At the ωB97X-D3(BJ) level, the vapor-phase ligand metathesis of MoO2Br2 with SiH2Cl2 giving MoO2BrCl and SiH2BrCl shows an activation entropy at 298 K and 1 bar (from separated reactants, singlet path) of -175.6 J/(mol K) and a zero-point contribution to the activation enthalpy (from separated reactants, singlet path) of 2.7 kJ/mol.

At the ωB97X-D3(BJ) level, the gas-phase reaction TiCl4 + C6H5OH → Ti(OC6H5)Cl3 + HCl (second reactant: a molecular model of a phenolic hydroxyl; surface modeled: an oxidised carbon mask, or a resist) shows an activation entropy at 298 K and 1 bar (from separated reactants, singlet path) of -160.9 J/(mol K) and a zero-point contribution to the activation enthalpy (from separated reactants, singlet path) of -12.3 kJ/mol.

At the ωB97X-D3(BJ) level, the gas-phase protolysis Ir(acac)(CO)2 + HI → IrI(CO)2 + Hacac (Hacac: acetylacetone (enol), acac: acetylacetonate) shows an activation entropy at 298 K and 1 bar (from separated reactants, singlet path) of -146.4 J/(mol K) and a zero-point contribution to the activation enthalpy (from separated reactants, singlet path) of 6.0 kJ/mol.

According to ωB97X-D3(BJ), the reaction of SiCl(CH3)3 with HCOOH to form Si(CH3)3(OCHO) and HCl in the gas phase has an activation entropy at 298 K and 1 bar (from separated reactants, singlet path) of -175.1 J/(mol K) and a zero-point contribution to the activation enthalpy (from separated reactants, singlet path) of 4.1 kJ/mol.

According to ωB97X-D3(BJ), the vapor-phase ligand metathesis of MoF5 with SiH2Cl2 giving MoClF4 and SiH2ClF has an activation entropy at 298 K and 1 bar (from separated reactants, doublet path) of -182.9 J/(mol K) and a zero-point contribution to the activation enthalpy (from separated reactants, doublet path) of 5.2 kJ/mol.

At the ωB97X-D3(BJ) level, the gas-phase formation of GeCl3SiH3 and HCl from GeCl4 and SiH4 by silylation shows an activation entropy at 298 K and 1 bar (from separated reactants, singlet path) of -124.4 J/(mol K) and a zero-point contribution to the activation enthalpy (from separated reactants, singlet path) of -2.2 kJ/mol.

At the ωB97X-D3(BJ) level, the gas-phase reaction WCl5 + Si(OH)(CH3)(OSiH3)2 → W(OSi(CH3)(OSiH3)2)Cl4 + HCl (second reactant: a molecular model of a silanol beside a methyl; surface modeled: a low-k organosilicate) shows an activation entropy at 298 K and 1 bar (from separated reactants, doublet path) of -214.4 J/(mol K) and a zero-point contribution to the activation enthalpy (from separated reactants, doublet path) of -6.6 kJ/mol.

According to ωB97X-D3(BJ), the gas-phase reaction MoO2Br2 + cyclo[NHSiH2NHSiH2] → MoO(cyclo[NSiH2NHSiH2])(OH)Br2 (second reactant: a molecular model of a silazane ring of two Si; surface modeled: silicon nitride) (remark: a structure keeps a stray imaginary mode) has an activation entropy at 298 K and 1 bar (from separated reactants, singlet path) of -178.1 J/(mol K) and a zero-point contribution to the activation enthalpy (from separated reactants, singlet path) of -5.1 kJ/mol.